Calculated properties

crystal & symmetry & method & calculated direct band gap [eV] & calculated E$_{g}$^SOC [eV] \\
\hline
TlB3O5 & C2/c & r²SCAN & 4.05 & 3.79 \\